Task: estimate the PBE0-D3(BJ)//ωB97X-D3(BJ) result for the gas-phase dissociative ionization e⁻ + Co(EtCp)F → CoF⁺ + EtCp + 2 e⁻ (remark: not checked against measurements).
Answer: thermodynamic energy threshold E_thr at 0 K 12.14 eV

Q: What does hybrid DFT (HSE06) give for a defect pair of a lutetium substitutional on hafnium and a lanthanum substitutional on hafnium in monoclinic HfO2 (space group P21/c, #14) (charge -1, spin 1/2, about C1 symmetry, nucleus: O with 1 Hf at 2.07 Å, 1 O at 2.13 Å, 1 Lu at 2.14 Å and 1 La at 2.30 Å, with the most spin) (remark: this charge is never the stable one)?
A: The isotropic hyperfine interaction with the oxygen-17 nucleus is -55.0 MHz, the ¹⁷O anisotropic hfi parameter (A∥ − a)/2 is -88.0 MHz, the ¹⁷O quadrupole coupling constant is -9.46 MHz, the asymmetry parameter of the electric-field-gradient (EFG) tensor is 0.23, the local spin population from Voronoi analysis is 0.535 electrons and the net s-electron spin within the atom's projector augmented-wave sphere is 0.010 electrons.

Q: What does optB86b-vdW on r²SCAN geometries give for solute Cr atoms in cubic TiC (space group Fm-3m, #225) (element-rich limits at μi = μi(pure element) or where a vacancy formation energy reaches zero, other compounds neglected) (remark: not checked against measurements)?
A: The Q_int (equilibrium, Ti-rich, from the most stable site) is 6.15 eV and the Q_int (equilibrium, C-rich, from the most stable site) is 7.01 eV.

Q: What does PW6B95-D3(BJ)//ωB97X-D3(BJ) give for the gas-phase protolysis TaI5 + HN(CH3)2 → Ta(N(CH3)2)I4 + HI (remark: the same calculation in ωB97M-V missed its lab check on activation energies; part of the path wasn't followed, so the barrier may be higher)?
A: The TS enthalpy at 298 K relative to separated reactants (singlet pathway, step 2 of 2) is 16.4 kJ mol⁻¹.

Q: What does DFT (r2SCAN) give for a Ga atom (neighbours O at 1.97, 1.99, 2.00 and 2.00 Å; H at 1.57 Å; nearest metal Ga at 2.99 Å; 1.57 Å from the defect) at interstitial H (charge -1; as H on metal; nearest metals Ga at 1.6 Å, Ga at 2.7 Å, Ga at 2.9 Å, Zn at 3.2 Å and Zn at 3.4 Å) in amorphous multicomponent oxide with In, Ga and Zn cations in a mole ratio of 1:2:1 (remark: not checked against measurements; a learned potential made the glass; usually not the lowest form at this charge; without the cell's charged background, about 0.2 eV higher per unit of positive charge; with the core hole its sign may differ)?
A: The initial-state gallium 1s core-electron binding energy minus its mean value in the film without defects is 0.08 eV and the defect-induced initial-state shift in the Ga 1s binding energy of the same atom is -0.41 eV.

Q: What does DFT (r2SCAN) give for InN (space group P63mc) (wurtzite structure, in tension along [2-1-10], other stresses relaxed)?
A: The true stress σ at a tensile strain of 1% is 1.55 GPa, the true stress σ at a tensile strain of 2.5% is 3.79 GPa, the true stress σ at a tensile strain of 5% is 7.35 GPa, the true stress σ at a tensile strain of 7.5% is 10.6 GPa, the true stress σ at a tensile strain of 10% is 13.4 GPa and the true stress σ at a tensile strain of 12.5% is 15.9 GPa.

Q: What does rev-vdW-DF2 give for an ordered monolayer of the aminosilane C22H49NSi (O-H* + R-SiMe2(NMe2) → O-SiMe2R* + HNMe2, R = octadecyl) on Si(111), with one OH on each top Si atom (2.23 molecules per nm², 2 per cell) (remark: not checked against measurements)?
A: The per-molecule reaction energy ΔEr (from the uncoated surface and gaseous reactant, ΔEr < 0 favorable) is -2.04 eV and the grafting energy per unit area from the vapour onto the ungrafted surface (negative = favourable) is -4.5 eV/nm².

Q: What does r²SCAN+rVV10 give for the reaction O-H* + InMe2(dmp) → O-InMe(dmp)* + CH4 (first ligand exchange; dmp = 3-dimethylaminopropyl) on OH-functionalized amorphous InGaZnO4 (6.9 groups/nm²) (1.16 nm² supercell) (remark: one patch of a glass that a learned potential made)?
A: The d(In–O) of the new bond in the product is 2.16 Å.

Q: What does B3LYP-D4/C-PCM with 12 explicit outer waters give for aqueous [La(HO2)2(OH)(H2O)3] (roughly dodecahedral, singlet, ligand bound by 2 O and 2 OH, protonated at coordinated O ×2; ligand, in any protonation state: peroxide)?
A: The average distance between La and the ligand's coordinating O is 2.471 Å, the mean bond length from La to the ligand's OH is 2.634 Å, the average lanthanum–hydroxide bond distance is 2.479 Å, the average La–OH₂ bond length is 2.680 Å, the total number of HBs donated to the outer solvating waters is 8 and the number of H-bonds accepted by the solute from the outer waters is 7.

Task: estimate the DFT (r2SCAN) result for bulk ZnTe (F-43m) in which 3.12% of the zinc sites are occupied by sodium (impurity density 5.6×10²⁰ cm⁻³) (neutral dopants in a periodic supercell, lattice constants fixed at the undoped r2SCAN+rVV10 values, without SOC) (remark: not checked against measurements).
Answer: L-valley energy relative to the conduction band minimum in the undoped host 0.355 eV and change with doping in the height of the L valley above the conduction band edge 0.005 eV

Task: estimate the DFT (r2SCAN) result for a defect pair of a silicon substitutional on aluminum and a chlorine substitutional on oxygen in α-Al2O3 (lowest-energy configuration for each charge state) (remark: the pair may not be bound; its two charges lie on unlike sites or axes; not checked against measurements).
Answer: E(+2/0) - E_VBM 5.30 eV, pressure coefficient of the (+2/0) transition level relative to the valence band maximum 26 meV/GPa and d[EC − ε(+2/0)]/dP 23 meV/GPa

Task: estimate the rev-vdW-DF2 result for the elementary step CCHCHCO* + * → CCHCHC* + O* on Ir(100) (remark: this method missed its lab check).
Answer: barrier height from the adsorbed reactant to the transition state 1.10 eV

Task: estimate the rev-vdW-DF2 result for the band of the rock of NH2 bonded to Si (3 modes per cell) at the reacting site before the step N-H* + RuCp2 → N-Ru(C5H5)* + CpH on (0001) face of beta-Si3N4 carrying 6.0 NH2 sites and 6.0 NH sites per nm² (cell area 1.5 nm²) (remark: such values missed their lab check in r2SCAN+rVV10).
Answer: intensity-weighted mean harmonic frequency 862 cm^-1

Q: What does DFT (r2SCAN) give for a defect pair of a hydrogen interstitial and a silicon substitutional on boron in cubic BN (0 charge state, C_3v configuration)?
A: The d(Si–H) at the defect is 1.415 Å and the net μ_spin is 0 μ_B.

Task: estimate the DFT (r2SCAN) result for an antimony substitutional on gallium in beta-Ga2O3 (Ga site, CN = 6 (O), d_avg = 2.00 Å, M = 0 μB (q = +2), 1 μB (q = +1)) (remark: one charge is never the lowest (negative U); from an extrapolated curve; such barriers missed their lab check, and real ones can be far lower).
Answer: classical electron-capture energy barrier from the crossing of the configuration-coordinate curves, initial charge +2 0.13 eV and nonradiative electron capture barrier in the Marcus approximation, charge state +2 before capture 0.16 eV

Q: What does r²SCAN-D4/SMD//B3LYP-D4 with no outer waters give for the reaction of [Zr(OH)2(H2O)6]²⁺ with C3H4O4 in water to give [Zr(C3H3O4)(OH)(H2O)4]²⁺ and 3 H2O (ligand, in any protonation state: malonate) (remark: not checked against measurements, and ωB97M-V/SMD's mean absolute error on binding constants is 9.3 log units)?
A: The log Keq at 25 °C is 4.6.